DFT results

Crystal  Space group  Case  Functional  Remark  Result
Mo$_{3}$Al  Pm$\bar{3}$n  gallium diffusing by the vacancy mechanism, Ga substituting for Mo together with an Mo vacancy as the initial state, whose lowest-energy solute-vacancy complex places Ga on an Al site  PBEsol on r²SCAN geometries  the same calculation in r2SCAN missed its lab check; an upper bound  activation energy of diffusion at a fixed vacancy concentration 2.25 eV
lone Bi adatom on stepped Ag(111) at the B step (triangular microfacet)  -  -  r²SCAN+rVV10  this method missed its lab check on metal adatoms  E$_{ads}$(step foot) relative to the gas-phase atom (negative = exothermic) -3.230 eV
regular O atom (as a self-trapping site) near the interface of SiO2 on the polar faces of 4H-SiC  -  0.9 Å inside the amorphous SiO$_{2}$ layer from interface 1, which it forms with the Si face ((0001)) of 4H-SiC, at a site with 2 bonds to Si  r²SCAN  one site in one model; shallow levels aren't counted  stable charge state q for all Fermi levels in the 4H-SiC gap 0.00 e
CH$_{3}$CH(CH$_{3}$)OH* → CH$_{3}$CH(CH$_{3}$)O* + H* on EtCp-precovered Rh(111) (1.9 EtCp/nm²)  -  slab cell with a surface area of 1.57 nm²  rev-vdW-DF2  this method missed its lab check on clean surfaces' barriers; any barrier to entering the layer is left out  E$_{TS}$ − E(gas-phase reactant) -0.06 eV